Formula	Space group	Case	Theory	Remark	Result
GaN	-	Mo substituting for Ga (Mo_Ga), charge +1, spin 1, about C3v symmetry, nucleus: Ga with 4 N at 1.93 to 1.98 Å, 3.24 Å from the atom with the most spin, mean of 6 alike	PBEsol on HSE06 geometries	the isotropic part lacks core polarization	isotropic ⁶⁹Ga hyperfine coupling a 53.1 MHz; axial ⁶⁹Ga hyperfine coupling b (A∥ = a + 2b) 2.68 MHz
hfac (hexafluoroacetylacetonate) H-loss step Rh(hfac)(CO)2* → Rh(CF3C(O)CC(CF3)O)(CO)2* + H* on Rh(111) precovered with 10.2 Si per nm²	-	1.57 nm² cell, hfac: hexafluoroacetylacetonate	harmonic transition-state theory on optB88-vdW//rev-vdW-DF2	the same calculation in rev-vdW-DF2 missed its lab check on clean surfaces' barriers; the barrier may be too high, as the path starts above the reactants' lowest state; the surface itself rearranges; may be too fast, as any rise to the separated fragments isn't counted	log10 of the reaction probability per collision from the gas (300 °C) 0.0
unmodified NiAl (110) surface	-	ordered monolayer of the carboxylic acid C5H10O2 (R-COOH → RCOO* + ½ H2, R = butyl), grafting density 4.33 molecules/nm², 1 per simulation cell	optB88-vdW on rev-vdW-DF2 geometries	this kind of calculation missed its lab check; such changes were mostly too negative; noisy by about 0.05 eV	change in work function on coating -1.84 eV
MgO(111) with a bridging OH density of 13.1 nm⁻²	-	band of the umbrella of CH3 bonded to N (6 modes per cell) at the reacting site after the step O-H* + Hf(NMe2)4 → O-Hf(NMe2)3* + HNMe2, cell area 0.9 nm²	rev-vdW-DF2	such values missed their lab check in r2SCAN+rVV10; the product may have lower forms	harmonic wavenumber (intensity-weighted mean) 1385 cm-1
amorphous In-Ga-O with In:Ga = 2:1	-	O atom (bonded to 3 In and 1 Ga at 1.92 to 2.25 Å), defect-free quenched configuration #7	r2SCAN with semicore states	such values missed their lab check; a learned potential made the glass	quadrupole coupling C_Q of ¹⁷O -1.82 MHz
substitutional Ni on the Sc site at the Al3Sc(111)/Ti(0001) coincidence interface	-	one solute atom per 0.87 nm², with Ti strained -1.6% and -1.6% to fit a 1:4 surface-cell match at 0° rotation	RPBE	not checked against measurements; an idealized interface, with no sites tried inside the Ti	segregation energy from a substitutional site in bulk Al3Sc (negative if bound) (most stable site) -0.89 eV
surface reaction SiH2Cl2_ad → SiH2Cl_ad + Cl_ad on Si-terminated Mo3Si(110) in the presence of 14.8 coadsorbed F per nm²	-	surface cell area 1.35 nm²	harmonic transition-state theory on RPBE//rev-vdW-DF2	the surface itself rearranges; the layer rearranges into a lower form than its reference; it may split as it lands; the layer has a lower arrangement that the search missed; counts from the reactant's rearranged layer; the top may be too high, as its layer is in a higher form than the reactant's; may include a further rebuilding of the surface; the reactant is unbound in this method, so this means little	log10 of the forward rate constant in s⁻¹ (200 °C) -25.0; log10 of the forward rate constant in s⁻¹ (300 °C) -18.6; log10 of the forward rate constant in s⁻¹ (400 °C) -14.1
alpha-Al2O3	R-3c	Hg on Al's site, net spin 1 μB at charge 0 and 0 μB at charge -1	r2SCAN	the carrier changes its orbital on the way; such barriers missed their lab check, and real ones can be far lower	Marcus capture barrier (hole capture at charge -1) 0.03 eV
zinc-blende InP	F-43m	Si on In's site next to interstitial H, charge +1, spin 1/2, about C3v symmetry, nucleus: In with 4 P at 2.54 to 2.55 Å, 2.55 Å from the atom with the most spin, mean of 3 alike	PBEsol on HSE06 geometries	this charge is never the stable one; the isotropic part lacks core polarization	isotropic ¹¹⁵In hyperfine coupling a -31.6 MHz; axial ¹¹⁵In hyperfine coupling b (A∥ = a + 2b) -0.73 MHz
Br-substituted bixbyite Y2O3(111) (initially bare, 0.5 O nm⁻² replaced, 2 Br for each)	-	reaction O(surface) + 2 HBr(g) → 2 Br(surface) + H2O(g), 1.94 nm² surface cell	RPA@PBEsol//r2SCAN+rVV10	not checked against measurements	mean reaction energy (from zero up to this coverage) -3.89 eV
SiH2Cl(ads) on (Co,Si)-terminated CoSi(100) (Si precoverage = 13.7 atoms/nm²)	-	surface cell area 1.17 nm²	rev-vdW-DF2	this method missed its lab check on clean surfaces	formation energy (against SiH4(g), HCl(g) and H2(g)) -1.59 eV; change in adsorption energy from the clean surface (positive if weaker) 0.69 eV
substitutional Nb on the N site (Nb_N) in freestanding monolayer h-BN	-	-	HSE06	the same atoms are lower as another defect; such values missed their lab check	transition level above valence band (+1/0) 1.76 eV; transition level relative to the vacuum level (+1/0) -4.81 eV; transition level above valence band (0/-1) 4.32 eV; transition level relative to the vacuum level (0/-1) -2.25 eV